Calculated properties

polar orthorhombic (Pca2_1) Hf0.5Zr0.5O2, Al on 6.25% of cation sites, compensating O vacancies on 1.56% of O sites, uncompensated O vacancies on 1.56% of O sites (stress-free, one quasi-random Hf15Zr15Al2O62 cell, single domain, axis 1 the long one and 3 along the polarization as counted from fluorite) was studied in r2SCAN+rVV10 (remark: not checked against measurements), where its e33 equals -1.56 C m⁻², its e31 equals -1.85 C m⁻², its e32 equals -1.49 C m⁻², its e15 equals -0.44 C m⁻² and its e24 equals 0.84 C m⁻².
Within r²SCAN, an O atom (bonded to 4 Zn; 3.86 Å from the defect) at interstitial H (charge -1; as a hydroxyl; nearest metals Zn at 2.3 Å, Zn at 2.4 Å, Zn at 2.4 Å, Zn at 2.5 Å and In at 2.8 Å) in amorphous In-Zn-O with In:Zn = 1:5 (remark: such values missed their lab check; a learned potential made the glass; it may ionize in a larger cell; metals trap two of the electrons, and in HSE06 such forms are almost never as stable as charge +1) is found to have a ¹⁷O QCC (C_Q) of 2.52 MHz and an asymmetry parameter of the nuclear quadrupole interaction of 0.88.
Within r²SCAN, an In atom (bonded to 6 O; 3.28 Å from the defect) at interstitial H (charge -1; as H on metal; nearest metals In at 1.8 Å, In at 2.6 Å, In at 2.7 Å, In at 3.0 Å and In at 3.1 Å) in amorphous In-Zn-O with In:Zn = 5:1 (remark: such values missed their lab check, which had only other elements; a learned potential made the glass; usually not the lowest form at this charge) is found to have a ¹¹⁵In nuclear quadrupole coupling constant (C_Q) of 340 MHz and an asymmetry parameter of the nuclear quadrupole interaction of 0.63.
A C atom (bonded to 3 H and Al; one of 2 alike) of intact adsorbed AlMe3 on non-crystalline Al2O3 carrying 7.2 fluorine atoms per nm² of surface (coverage 0.90 per nm²) was studied in HSE06 ΔSCF on r2SCAN+rVV10 geometries (remark: its lab check passed, but had no case like this; one small patch, and a learned potential made the glass; the surface is metastable, as it has a lower form; partly dissociated, with a bond stretched by over 18%; at best metastable, as a reacted form is lower; a bond of the surface opens), where its C 1s XPS binding energy referred to the vacuum level of the surface before adsorption and calibrated to a single measured peak equals 289.83 eV.
Within r²SCAN, a Ga atom (bonded to 4 O; 2.12 Å from the defect) at an O vacancy holding two H (charge +2; as one H on metal and a hydroxyl; the missing O was bonded to 2 Ga and 1 Zn; nearest metals Ga at 1.7 Å, Ga at 2.1 Å, Zn at 2.2 Å, Zn at 3.3 Å and Zn at 3.5 Å) in amorphous Ga-Zn-O with Ga:Zn = 1:1 (remark: such values missed their lab check; a learned potential made the glass) is found to have a ⁷¹Ga quadrupolar coupling constant C_Q of 24.1 MHz and an asymmetry parameter of the nuclear quadrupole interaction of 0.48.
the gas-phase abstraction reaction of H atoms with SiH4 to give SiH3 and H2 was studied in r2SCAN-D4//ωB97X-D3(BJ), where its molar reaction enthalpy Δ_rH at T = 298 K equals -61.6 kJ/mol.
rutile-structured TiO2 with Al-for-Ti and F-for-O substitutions (1 and 1, respectively, per 8-f.u. supercell) (lowest arrangement found, (101) film clamped to the lattice of SnO2, space group P1, the ideal rutile cell's axes) was studied in PBEsol on r2SCAN+rVV10 geometries (remark: this method missed its lab check; for one orientation of the dopants), where its optical relative permittivity parallel to a equals 5.76, its ε_∞ (E ∥ b) equals 5.73 and its cc component of the high-frequency dielectric tensor ε_∞ equals 7.10.
Within harmonic transition-state theory on rev-vdW-DF2, the reaction Co(tmeda)Cl* + AlH(CH3)2Cl* → Co(tmeda)(CH3)Cl* + AlH(CH3)Cl* on Al/Co-terminated CoAl(110) (tmeda: tetramethylethylenediamine) (remark: this method missed its lab check on barriers; only an estimate, as no saddle converged) is found to have a log10(k_f/s⁻¹) at 200 °C, per site at unit coverages of 1.7, a log10(k_f/s⁻¹) at 300 °C, per site at unit coverages of 3.4, a log10(k_f/s⁻¹) at 400 °C, per site at unit coverages of 4.6 and a base-10 logarithm of the per-site reverse rate constant in s⁻¹ at 300 °C and unit coverages of 4.0.
Within optB88-vdW//rev-vdW-DF2, the reaction 2 Ru(dmbd)(CO)3(g) + 3 SiHCl3(g) → Ru2Si3(s) + 6 C2H2(g) + 6 CO(g) + H2(g) + 9 HCl(g) (dmbd: 2,3-dimethylbutadiene) (remark: this method missed its lab check, putting depositions too far uphill) is found to have a reaction energy (electronic) of 25.01 eV, a Gibbs free energy change at 200 °C for gaseous reactants and products each at 1 bar of 11.56 eV, a Gibbs free energy change at 300 °C for gaseous reactants and products each at 1 bar of 9.12 eV and a Gibbs free energy change at 400 °C for gaseous reactants and products each at 1 bar of 6.68 eV.
Within r2SCAN+rVV10, wurtzite Al0.667Sc0.167Y0.167N, 180° domain wall, (11-20) wall plane (the armchair inversion boundary, one random arrangement of 240 sites) (remark: not checked against measurements) is found to have a domain wall formation energy (DWE) of 195 mJ/m² and a mean ΔE_DW,mig (flat wall, single step) of 138 mJ/m².
Interstitial H in zinc-blende ZnSe (F-43m) (in its lowest form at each charge) was studied in HSE06 (remark: not checked against measurements), where its ΔV_rel (q = +1, E_F = E_V) equals 15.9 Å³, its relaxation volume ΔV_rel of the +1 charge state, Fermi energy at the conduction band edge equals 27.5 Å³, its linear strain dependence of the formation energy under in-plane biaxial tension on (001), defect charge +1, Fermi level pinned at the valence band edge equals -53 meV/%, its rate of change of the formation energy with uniaxial-stress tensile strain along [110], q = +1, Fermi energy at the valence band edge, lowest value over orientations equals -35 meV/% and its strain coefficient of the formation energy (tension positive) for uniaxial loading along [110] with free lateral relaxation, most positive over orientations, charge +1, Fermi level at E_V equals -18 meV/%.
Cl replacing Si at the (211) twin in C11b-structured WSi2 (one solute atom per 0.85 nm²) was studied in GGA-PBEsol (remark: not checked against measurements), where its Δ(2γ_int) per solute atom in the Rice-Wang model, solute at its most stable site on either fracture surface (negative = embrittling) equals -3.26 eV.